Simulation summary

Task: estimate the r²SCAN result for Eu2BiVO6 [Cmc21].
Answer: net magnetic moment μ 1.4 μB per atom

Q: What does r²SCAN give for MoMn2Co [Fm-3m]?
A: The net magnetic moment μ is 1.3 μB per atom.

Q: What does r²SCAN+rVV10 give for the Ra-Mn-Bi compound RaMnBi2 [I4/mmm]?
A: The net magnetic moment μ is 0.0 μB per atom.

Task: estimate the r²SCAN result for the Ba-Ag-In compound Ba2AgIn3 [Cm].
Answer: net magnetic moment μ 0.1 μB per atom